Computed values

formula & system & functional & remark & isotropic ¹⁷O hyperfine constant A_iso [MHz] & anisotropic ¹⁷O hyperfine coupling constant b (A∥ = a + 2b) [MHz] & quadrupolar coupling constant χ of oxygen-17 [MHz] & asymmetry of the EFG tensor & integrated spin magnetization in the atom's Voronoi volume [electrons] & local s-channel spin population (PAW-sphere projection) [electrons] \\
\hline
monoclinic HfO₂ & N replacing O paired with Sc replacing Hf, charge -1, spin 1/2, on the O site with 4 Hf at a mean 2.20 Å, about C1 symmetry, nucleus: O with 3 Hf at 2.11 to 2.23 Å and 1 Sc at 2.22 Å, 2.75 Å from the atom with the most spin & HSE06 & this charge is never the stable one & -9.25 & -4.69 & -0.78 & 0.79 & 0.026 & 0.001 \\